compound  symmetry  case  theory  remark  result  experiment
Ca3V2O8  C2/m  -  DFT-r2SCAN  -  lowest optical-branch frequency at the BZ center (negative for an imaginary mode) -57.09 1/cm; average high-frequency dielectric constant 3.686; static refractive index n(0) averaged over directions 1.920  Ca3V2O8 (R3c): refractive index = 1.89 (single crystal)
MgPd3Cu2  P-3m1  -  PET-OMat-S (machine-learned potential)  -  lowest optical-branch frequency at the BZ center (negative for an imaginary mode) 94.83 1/cm  -
Sn5Se4Te  R-3m  -  DFT-PBEsol  -  lowest optical-branch frequency at the BZ center (negative for an imaginary mode) 30.68 1/cm  -
orthorhombic TiPd martensite  -  -  EAM (force field)  -  lowest optical-branch frequency at the BZ center (negative for an imaginary mode) 77.62 1/cm  -
Fe3PdC  Pm-3m  -  N12  -  lowest optical-branch frequency at the BZ center (negative for an imaginary mode) 126.2 1/cm  -
Li2InGaSeTe3  P1  at p = 6 GPa  PET-OMat-S (machine-learned potential)  -  lowest optical-branch frequency at the BZ center (negative for an imaginary mode) 32.46 1/cm  -
Ag2HgSnSe4  I-42m  -  DFT-PBEsol  -  lowest optical-branch frequency at the BZ center (negative for an imaginary mode) 20.49 1/cm  -
K2ZrH6  P-62m  -  PET-OMat-S+D3(BJ) (machine-learned potential)  -  lowest optical-branch frequency at the BZ center (negative for an imaginary mode) 103.4 1/cm  -
Zr2CTe  P63/mmc  -  PET-MAD-S 1.6 (machine-learned potential)  -  lowest optical-branch frequency at the BZ center (negative for an imaginary mode) 84.04 1/cm  -
GeS2  P3121  -  DFT-PBEsol  -  lowest optical-branch frequency at the BZ center (negative for an imaginary mode) 49.97 1/cm  -
SrBaBr2  R-3m  constrained to the SrCaBr2 lattice  DFT-HSE06  -  lowest optical-branch frequency at the BZ center (negative for an imaginary mode) 20.67 1/cm  -
In2AlPSb2  Cm  at p = 1 GPa  DFT-PBEsol  -  lowest optical-branch frequency at the BZ center (negative for an imaginary mode) 44.10 1/cm  -
MoPt8  I4/mmm  -  DFT-PBEsol  -  lowest optical-branch frequency at the BZ center (negative for an imaginary mode) 86.39 1/cm  -
rutile NbO2  -  at p = 2.5 GPa  DFT-PBEsol  -  lowest optical-branch frequency at the BZ center (negative for an imaginary mode) 100.8 1/cm  -
B4P2AsSb  Amm2  -  PET-OMat-S (machine-learned potential)  -  lowest optical-branch frequency at the BZ center (negative for an imaginary mode) 116.3 1/cm; direction-averaged lattice contribution to the thermal conductivity at 300 K 169.8 W/(m·K); average κL at 300 K (isotopically pure) 196.2 W/(m·K)  -
GaSb2BAs4  P3m1  -  DFT-PBEsol  -  lowest optical-branch frequency at the BZ center (negative for an imaginary mode) -32.00 1/cm  -
RbInO2  R-3m  -  SevenNet-0 (machine-learned potential)  -  lowest optical-branch frequency at the BZ center (negative for an imaginary mode) 72.64 1/cm  -
AuAlTe2  I-42d  -  DFT-PBEsol  -  lowest optical-branch frequency at the BZ center (negative for an imaginary mode) 22.74 1/cm; direction-averaged lattice contribution to the thermal conductivity at 300 K 0.668 W/(m·K); κph(300 K) perpendicular to the c axis 0.691 W/(m·K); phonon thermal conductivity along the c-axis at 300 K 0.622 W/(m·K); average κL at 300 K (isotopically pure) 0.669 W/(m·K)  -
Ti5Cu3  P-4m2  -  PET-OMat-S (machine-learned potential)  -  lowest optical-branch frequency at the BZ center (negative for an imaginary mode) 119.2 1/cm  -
Co2Ni3Ag  P4/mmm  -0.75% equibiaxial strain in (001)  DFT-PBEsol  -  lowest optical-branch frequency at the BZ center (negative for an imaginary mode) 88.49 1/cm  -
Zr3AuAl3Si2  P-62m  -  PET-OMat-S (machine-learned potential)  -  lowest optical-branch frequency at the BZ center (negative for an imaginary mode) 78.17 1/cm  -
Ga5PSb4  R3m  -  PET-OMAD-S (machine-learned potential)  metallic, and in good metals electrons carry most of the heat; the lattice part leaves out scattering by electrons, so may be too high  lowest optical-branch frequency at the BZ center (negative for an imaginary mode) 31.94 1/cm; direction-averaged lattice contribution to the thermal conductivity at 300 K 13.92 W/(m·K); κph(300 K) perpendicular to the c axis 15.15 W/(m·K); phonon thermal conductivity along the c-axis at 300 K 11.46 W/(m·K); average κL at 300 K (isotopically pure) 14.14 W/(m·K)  -
Mn4C5  I4/m  -  DFT-PBEsol  -  lowest optical-branch frequency at the BZ center (negative for an imaginary mode) -86.14 1/cm  -
MgCdSc8Zr2  I4/mmm  -0.8% equibiaxial strain in (110)  DFT-PBEsol  -  lowest optical-branch frequency at the BZ center (negative for an imaginary mode) 70.87 1/cm  -
WVSi2  P-6m2  -  PET-OMAD-S (machine-learned potential)  -  lowest optical-branch frequency at the BZ center (negative for an imaginary mode) 166.4 1/cm  -
LaPdTe  P-6m2  -  PET-OMat-S (machine-learned potential)  -  lowest optical-branch frequency at the BZ center (negative for an imaginary mode) 28.39 1/cm  -
NbAl5  R-3c  -  PET-OMAD-S (machine-learned potential)  -  lowest optical-branch frequency at the BZ center (negative for an imaginary mode) 154.7 1/cm  -
Mg4SnGeO8  P3m1  -  DFT-PBEsol  -  lowest optical-branch frequency at the BZ center (negative for an imaginary mode) 83.53 1/cm; average high-frequency dielectric constant 3.462; static refractive index n(0) averaged over directions 1.861; birefringence (ne − no) 0.087  -
La3YS6  P3m1  -  DFT-PBEsol  -  lowest optical-branch frequency at the BZ center (negative for an imaginary mode) 58.64 1/cm; average high-frequency dielectric constant 7.409; static refractive index n(0) averaged over directions 2.722; birefringence (ne − no) -0.025  -
Co2Pt8ZnCd  I4/mmm  at p = 15 GPa  MACE-MPA-0 (machine-learned potential)  -  lowest optical-branch frequency at the BZ center (negative for an imaginary mode) 65.75 1/cm  -
SiF4  I-43m  at p = 2 GPa  DFT (LDA)  -  lowest optical-branch frequency at the BZ center (negative for an imaginary mode) 189.8 1/cm  -
TiZnAl  P-6m2  constrained to the TiZnGa lattice  DFT-HSE06  -  lowest optical-branch frequency at the BZ center (negative for an imaginary mode) 102.2 1/cm  -